formula & space group & system & experiment & theory & remark & formation energy E$_f$ [eV] \\
\hline
half-Heusler MgCuSb & - & neutral Cu interstitial (Cu$_\text{i}$), 24-atom supercell, referenced to the pure elements & - & SevenNet-0 (machine-learned potential) & - & 0.88 \\
hexagonal Ag$_2$Al & P$\bar{6}$2m & neutral Al vacancy defect (VAl) (site 2 of 2), in the aluminum-rich limit, using a cell of 27 atoms & - & DFT (r2SCAN) & doubtful & 0.35 \\
hexagonal TaNiGe & P$\bar{6}$2m & neutral antisite Ta on the Ni sublattice (TaNi), 27-atom supercell, referenced to the pure elements & - & hybrid DFT (HSE06) & doubtful: it includes the strain energy of another functional's geometry & 0.34 \\
triclinic HgZn$_2$SeTe$_2$ & P1 & neutral Hg interstitial (Hg$_\text{i}$), 24-atom supercell, referenced to the pure elements & - & DFT (r2SCAN) & - & 1.95 \\
SrMg2Zn9 & C2/m & neutral He interstitial, 36-atom cell, from the pure elements & - & DFT (r2SCAN) & - & 1.84 \\
hexagonal Hf$_4$AlC$_2$Se & P$\bar{6}$m2 & neutral Se vacancy defect (VSe), 32-atom supercell, referenced to the pure elements & - & DFT (r2SCAN) & - & 3.68 \\
W2S2SeTe & P3m1 & neutral S vacancy (site 1 of 4), 36-atom cell, from the pure elements & - & DFT (r2SCAN) & doubtful: it includes the strain energy of another functional's geometry & 3.69 \\
monoclinic ordered InP$_{0.25}$As$_{0.75}$ & Pm & neutral antisite P on the As sublattice (PAs) (site 3 of 3), 32-atom supercell, referenced to the pure elements & - & DFT (PBEsol) & - & -0.02 \\
monoclinic Mn$_3$Zn$_2$Ga$_2$ & C2/m & neutral He interstitial (He$_\text{i}$), 28-atom supercell, referenced to the pure elements & - & DFT (r2SCAN) & doubtful: it includes the strain energy of another functional's geometry & 4.07 \\
tetragonal ordered W$_{0.125}$Mo$_{0.875}$ & P4/mmm & neutral Mo vacancy defect (VMo) (site 1 of 4), in the tungsten-rich limit, using a cell of 32 atoms & - & mBEEF & doubtful: it includes the strain energy of another functional's geometry & 3.19 \\
Au & R-3m & neutral Au vacancy, 27-atom cell, from the pure elements & Au (fcc, Fm-3m): vacancy formation energy = 0.95 eV & DFT (r2SCAN) & doubtful: it includes the strain energy of another functional's geometry & 0.28 \\
Sn5Ge11 & P-4m2 & neutral Sn vacancy (site 3 of 3), 32-atom cell, Sn-rich & - & DFT (PBEsol) & doubtful & 1.52 \\
rhombohedral ordered Sr$_{0.5}$Ca$_{0.5}$Y$_2$S$_4$ & R3m & neutral Y vacancy defect (VY) (4-fold site), 28-atom supercell, referenced to the pure elements & - & PET-OMat-S (machine-learned potential) & doubtful: the cells may differ in a second way, such as a distortion that only some of them made, so their differences needn't come from the stated change & 6.88 \\
orthorhombic RuPt$_4$NiGe$_4$ & Amm2 & neutral C interstitial (C$_\text{i}$), 30-atom supercell, referenced to the pure elements & - & vdW-DF2 & doubtful: it includes the strain energy of another functional's geometry & 2.44 \\
La6In2C & Fm-3m & neutral In interstitial, 36-atom cell, from the pure elements & - & r²SCAN+SOC & doubtful: it includes the strain energy of another functional's geometry & 0.40 \\
D019 Co3Pt & P63/mmc & neutral B interstitial, 24-atom cell, from the pure elements & - & hybrid DFT (HSE06) & doubtful: it includes the strain energy of another functional's geometry & 0.02 \\
HBiSe$_2$O$_6$ & - & neutral Se vacancy defect (VSe) (site 1 of 2) in a sheet, 30-atom supercell, referenced to the pure elements & - & MACE-MPA-0 (machine-learned potential) & - & 3.53 \\
tetragonal MgIr$_4$Zn$_2$Ga & P4/mmm & neutral Zn vacancy defect (VZn) (site 1 of 2), 32-atom supercell, referenced to the pure elements & - & hybrid DFT (HSE06) & doubtful: it includes the strain energy of another functional's geometry & 3.29 \\
orthorhombic Ru$_2$CoPtAl$_4$ & Cmmm & neutral antisite Al on the Ru sublattice (AlRu), 32-atom supercell, referenced to the pure elements & - & hybrid DFT (HSE06) & doubtful: it includes the strain energy of another functional's geometry & 1.60 \\
trigonal Cd$_3$STe$_2$ & P3m1 & neutral Cd vacancy defect (VCd) (site 6 of 6), 48-atom supercell, referenced to the pure elements & - & vdW-DF3-opt1 & doubtful: it includes the strain energy of another functional's geometry & 2.60 \\
trigonal SnPt$_2$S$_2$Se$_4$ & P3m1 & neutral Se vacancy defect (VSe) (site 4 of 4), 36-atom supercell, referenced to the pure elements & - & rMS-RPBEl & doubtful: it includes the strain energy of another functional's geometry & 1.59 \\
rhombohedral Rb$_2$AuCl & R$\bar{3}$m & neutral Li interstitial (Li$_\text{i}$), 28-atom supercell, referenced to the pure elements & - & MACE-MPA-0 (machine-learned potential) & - & 0.22 \\
cubic La$_4$PoTe$_3$ & Pm$\bar{3}$m & neutral La vacancy defect (VLa) (next to 6 Te), 32-atom supercell, referenced to the pure elements & - & r²SCAN+SOC & doubtful: it includes the strain energy of another functional's geometry & 1.64 \\
tetragonal Tl$_2$PdBr$_4$ & P4/mmm & neutral antisite Tl on the Pd sublattice (TlPd), 28-atom supercell, referenced to the pure elements & - & PET-OMat-S (machine-learned potential) & - & -0.22 \\
trigonal PtAs & P$\bar{3}$m1 & neutral As vacancy defect (VAs), in the arsenic-rich limit, using a cell of 36 atoms & - & hybrid DFT (HSE06) & doubtful: it includes the strain energy of another functional's geometry & 3.17 \\
monoclinic Pb$_6$SnSe$_4$Te$_3$ & Cm & neutral antisite Se on the Pb sublattice (SePb) (site 4 of 6), 42-atom supercell, referenced to the pure elements & - & DFT-LDA & doubtful & 2.09 \\
monoclinic HgZn$_5$Se$_3$Te$_3$ & Cm & neutral Zn vacancy defect (VZn) (site 4 of 5), 36-atom supercell, referenced to the pure elements & - & DFT (PBEsol) & - & 2.23 \\
tetragonal V$_8$Zn & I4/mmm & neutral vanadium vacancy defect (Va$_\text{V}$) (next to 13 V and 1 Zn), in the zinc-rich limit, using a cell of 27 atoms & - & SOGGA11 & doubtful: it includes the strain energy of another functional's geometry & 1.81 \\
orthorhombic PdAg$_3$ & Pmmn & neutral antisite Ag on the Pd sublattice (AgPd), in the palladium-rich limit, using a cell of 32 atoms & - & PET-OMat-S (machine-learned potential) & - & 0.27 \\
orthorhombic In$_3$Ga$_3$P$_4$As$_2$ & Pmm2 & neutral As vacancy defect (VAs) (next to 2 Ga and 2 In), 24-atom supercell, referenced to the pure elements & - & DFT (PBEsol) & - & 2.19 \\
tetragonal CaFe$_4$Al$_8$ & I4/mmm & neutral Fe vacancy defect (VFe), 26-atom supercell, referenced to the pure elements & - & vdW-DF-cx & doubtful: it includes the strain energy of another functional's geometry & 1.85 \\
clinohedrite (CaH$_2$ZnSiO$_5$) & - & neutral H vacancy defect (VH) (site 2 of 2), 40-atom supercell, referenced to the pure elements & - & DFT (r2SCAN) & - & 3.19 \\